DFT results

r²SCAN run on WC in P-6m2, WC-type structure, under a constant hydrostatic pressure of 8 GPa, in tension along [2-1-10], other stresses relaxed, stress and strain counted from the hydrostatic state finished: strain enthalpy (at 15% tensile strain) = 340.4 meV/atom, strain enthalpy (at 17.5% tensile strain) = 437.0 meV/atom, strain enthalpy (at 20% tensile strain) = 538.2 meV/atom, strain enthalpy (at 22.5% tensile strain) = 641.2 meV/atom, strain enthalpy (at 25% tensile strain) = 743.3 meV/atom, strain enthalpy (at 27.5% tensile strain) = 841.9 meV/atom
r²SCAN run on Al-Sc compound Al3Sc in Pm-3m, L1_2, 4 GPa constant pressure, tensile load along [100], other stress components relaxed, stress and strain referenced to the state under pressure finished: strain enthalpy (at 1% tensile strain) = 1.1 meV/atom, strain enthalpy (at 2.5% tensile strain) = 6.6 meV/atom, strain enthalpy (at 5% tensile strain) = 25.3 meV/atom, strain enthalpy (at 7.5% tensile strain) = 54.0 meV/atom, strain enthalpy (at 10% tensile strain) = 90.9 meV/atom, strain enthalpy (at 12.5% tensile strain) = 132.8 meV/atom